DFT results

compound  system  method  mean BEC of Ce [e]  mean BEC of Zr [e]  mean BEC of O [e]
ZrO$_2$:Ce in the polar orthorhombic phase at 12.5% cation substitution, the dopants filling adjacent (100) cation planes in turn  Zr$_{28}$Ce$_4$O$_{64}$ cell at its equilibrium lattice parameters  r²SCAN+rVV10  5.56  5.44  -2.73